Calculated properties

At the rev-vdW-DF2 level, the reaction Ru(PhEt)(chd)(g) + 16 N2O(g) → Ru(s) + C6H6(g) + 8 CO2(g) + 6 H2(g) + 16 N2(g) (PhEt: ethylbenzene, chd: 1,3-cyclohexadiene) (remark: this method missed its lab check, putting depositions too far uphill) shows an electronic energy of reaction of -35.85 eV, a reaction free energy at 200 °C with each gas at 1 bar of -47.05 eV, a reaction free energy at 300 °C with each gas at 1 bar of -49.00 eV and a reaction free energy at 400 °C with each gas at 1 bar of -51.00 eV. According to rev-vdW-DF2, the reaction MoO2(acac)2(g) + 2 SiH4(g) → Mo(s) + 2 Hacac(g) + 2 SiO(g) + 3 H2(g) (Hacac: acetylacetone (enol), acac: acetylacetonate) (remark: this method missed its lab check, putting depositions too far uphill) has an electronic energy of reaction of 2.94 eV, a reaction free energy at 200 °C with each gas at 1 bar of 0.15 eV, a reaction free energy at 300 °C with each gas at 1 bar of -0.41 eV and a reaction free energy at 400 °C with each gas at 1 bar of -0.97 eV. At the rev-vdW-DF2 level, the reaction Rh(acac)(CO)2(g) + 5 O2(g) → Rh(s) + 7 CO2(g) + 7/2 H2(g) (acac: acetylacetonate) (remark: this method missed its lab check, putting depositions too far uphill) shows an electronic energy of reaction of -20.10 eV, a reaction free energy at 200 °C with each gas at 1 bar of -22.98 eV, a reaction free energy at 300 °C with each gas at 1 bar of -23.47 eV and a reaction free energy at 400 °C with each gas at 1 bar of -23.97 eV.